Simulation summary

## TiNbO4(110) surface (I41md), 4.7-Å-thick slab
r²SCAN results
mean distance to the nearest neighbour: 1.868 Å
distance between the film's outermost nuclei: 4.435 Å
shortest distance between two atoms: 1.845 Å

## ScZr3In3 (P63/m), (0001) surface, 7.3 Å film
r²SCAN results
mean distance to the nearest neighbour: 3.043 Å
distance between the film's outermost nuclei: 5.174 Å
shortest distance between two atoms: 2.987 Å

## LaGa3Al (I4mm), (100) surface, 6.7 Å film
r²SCAN results
mean distance to the nearest neighbour: 2.728 Å
distance between the film's outermost nuclei: 4.787 Å
shortest distance between two atoms: 2.517 Å

## AuCu2Sn3(10-10) surface (P-3m1), 7.3-Å-thick slab
r²SCAN results
mean distance to the nearest neighbour: 2.593 Å
distance between the film's outermost nuclei: 5.757 Å
shortest distance between two atoms: 2.457 Å

## TaIrAl(10-10) surface (P-62m), 6.4-Å-thick slab
r²SCAN results
mean distance to the nearest neighbour: 2.581 Å
distance between the film's outermost nuclei: 4.574 Å
shortest distance between two atoms: 2.454 Å

## HfPdCu(110) surface (P4/mmm), 4.7-Å-thick slab
r²SCAN results
mean distance to the nearest neighbour: 2.608 Å
distance between the film's outermost nuclei: 2.414 Å
shortest distance between two atoms: 2.596 Å

## Nb2Mo(001) surface (I4/mmm), 14.6-Å-thick slab
r²SCAN results
mean distance to the nearest neighbour: 2.748 Å
distance between the film's outermost nuclei: 12.84 Å
shortest distance between two atoms: 2.706 Å

## Fe2Pt3Ni(110) surface (P4/mmm), 7.6-Å-thick slab
GGA-PBEsol results
mean distance to the nearest neighbour: 2.586 Å
distance between the film's outermost nuclei: 5.671 Å
shortest distance between two atoms: 2.559 Å

## fluorite PaO2(110) surface, 3.8-Å-thick slab
r²SCAN results
mean distance to the nearest neighbour: 2.132 Å
distance between the film's outermost nuclei: 1.911 Å
shortest distance between two atoms: 2.132 Å

## ZrS(100) surface (P4/nmm), 5.4-Å-thick slab
r²SCAN results
remark: doubtful: the cell's symmetry or starting geometry may have kept it from a lower structure
mean distance to the nearest neighbour: 2.515 Å
distance between the film's outermost nuclei: 3.817 Å
shortest distance between two atoms: 2.407 Å

## ordered Mg0.5Zn0.5Se(100) surface (Pmn21), 4.1-Å-thick slab
HSE results
mean distance to the nearest neighbour: 2.414 Å
distance between the film's outermost nuclei: 2.381 Å
shortest distance between two atoms: 2.379 Å

## TiTa2Mo3(110) surface (P4/mmm), 4.5-Å-thick slab
r²SCAN results
mean distance to the nearest neighbour: 2.620 Å
distance between the film's outermost nuclei: 2.141 Å
shortest distance between two atoms: 2.602 Å

## FeCo2Ni2(110) surface (I4mm), 5.2-Å-thick slab
GGA-PBEsol results
mean distance to the nearest neighbour: 2.415 Å
distance between the film's outermost nuclei: 3.508 Å
shortest distance between two atoms: 2.384 Å

## MgYNi2Si2 (P-3m1), (11-20) surface, 6.0 Å film
r²SCAN results
mean distance to the nearest neighbour: 2.443 Å
distance between the film's outermost nuclei: 4.615 Å
shortest distance between two atoms: 2.282 Å

## PrFe2Si2(101) surface (I4/mmm), 7.3-Å-thick slab
GGA-PBEsol results
mean distance to the nearest neighbour: 2.301 Å
distance between the film's outermost nuclei: 6.464 Å
shortest distance between two atoms: 2.205 Å

## Mg2NbPd3 (P4/mmm), (101) surface, 5.6 Å film
r²SCAN results
mean distance to the nearest neighbour: 2.644 Å
distance between the film's outermost nuclei: 4.920 Å
shortest distance between two atoms: 2.581 Å